Calculations on HCHO(ads) → HCO(ads) + H(ads) on Ru(0001) at a CH2CHCH2 precoverage of 2.9 nm⁻² (surface cell area 1.02 nm²) with harmonic transition-state theory on r2SCAN+rVV10//rev-vdW-DF2 (remark: the same calculation in rev-vdW-DF2 missed its lab check on clean surfaces' barriers; an adsorbed state may be short-lived) yield a log10 of the reverse rate coefficient in s⁻¹ per surface site at 300 °C, for unit coverages of the reacting species of 7.9. With harmonic transition-state theory on optB88-vdW//rev-vdW-DF2, we obtain for N(CH3)2 elimination from surface-bound Mo(N(CH3)2)4, giving adsorbed Mo(N(CH3)2)3 and adsorbed N(CH3)2, on Mo(321) with 7.2 C atoms/nm² preadsorbed (surface cell area 1.67 nm²) (remark: the same calculation in rev-vdW-DF2 missed its lab check on clean surfaces' barriers; the surface itself rearranges) a log10 of the reverse rate coefficient in s⁻¹ per surface site at 300 °C, for unit coverages of the reacting species of -12.1 and a log10 of the reactive sticking probability at 300 °C, assuming no blocking by the layer of 0.0.